DFT results

## spinel MnO2, compare: structure
BEEF-vdW against the same structure results
BEEF-vdW energy relative to the lower-energy structure reported in its trial: 46 meV atom⁻¹

## θ-TaN in P-6m2, compare: structure
BEEF-vdW against the same structure results
BEEF-vdW energy relative to the lower-energy structure reported in its trial: 25 meV atom⁻¹

## RbMn3AlO8 in R-3m, compare: structure
BEEF-vdW against the same structure results
BEEF-vdW energy relative to the lower-energy structure reported in its trial: -3 meV atom⁻¹

## zavaritskite (BiOF), compare: structure
BEEF-vdW against the same structure results
BEEF-vdW energy relative to the lower-energy structure reported in its trial: 9 meV atom⁻¹

## cubic magnesium sulfide MgS in F-43m, compare: structure
BEEF-vdW against the same structure results
BEEF-vdW energy relative to the lower-energy structure reported in its trial: -9 meV atom⁻¹